- bixbyite In2O3, substitutional Cl on the O site, net charge +1 e: HSE06 on-site force constant of Cl (softest direction) 5.8 eV/Å², on-site force constant of Cl (intermediate direction) 6.9 eV/Å², on-site force constant of Cl (stiffest direction) 17.7 eV/Å²
- C [Fd-3m], Cl at an interstitial site, net charge +1 e: r²SCAN on-site force constant of Cl (softest direction) 17.6 eV/Å², on-site force constant of Cl (intermediate direction) 54.1 eV/Å², on-site force constant of Cl (stiffest direction) 118 eV/Å²
- rock salt MgO, substitutional Cl on the O site, net charge +1 e: PBEsol on-site force constant of Cl (in any direction) 13.8 eV/Å²
- β-SiC, substitutional Cl on the C site, net charge +1 e: r²SCAN on-site force constant of Cl (in any direction) 9.5 eV/Å²
- wurtzite BeO [P63mc], Cl on O's site, charge +1: HSE06 on-site force constant of Cl (softest direction) 18.1 eV/Å², on-site force constant of Cl (intermediate direction) 18.7 eV/Å², on-site force constant of Cl (stiffest direction) 18.7 eV/Å²
- diamond cubic Si, substitutional Cl impurity, net charge +1 e: r²SCAN (remark: rough, as its electronic state depends on the k-points; rough, as an atom is too loosely held to be harmonic; its structure depends on the supercell's size) on-site force constant of Cl (softest direction) 1.1 eV/Å², on-site force constant of Cl (intermediate direction) 1.1 eV/Å², on-site force constant of Cl (stiffest direction) 4.0 eV/Å²
- 2H-AlN, substitutional Cl on the N site, uncharged defect, chlorine relaxed away from the ideal site: r²SCAN on-site force constant of Cl (softest direction) 7.7 eV/Å², on-site force constant of Cl (intermediate direction) 7.7 eV/Å², on-site force constant of Cl (stiffest direction) 25.1 eV/Å²
- zinc blende BP, substitutional Cl on the P site, net charge +2 e: r²SCAN on-site force constant of Cl (in any direction) 5.8 eV/Å²
- cubic InAs [F-43m], substitutional Cl on the As site, net charge +2 e: PBEsol (remark: the host's gap nearly or wholly closes in this functional) on-site force constant of Cl (in any direction) 1.4 eV/Å²
- β-Ga2O3, substitutional Cl on the O site, 3-fold O site, two of its bonds to octahedral Ga, q = +1: PBEsol on-site force constant of Cl (softest direction) 6.7 eV/Å², on-site force constant of Cl (intermediate direction) 7.9 eV/Å², on-site force constant of Cl (stiffest direction) 13.8 eV/Å²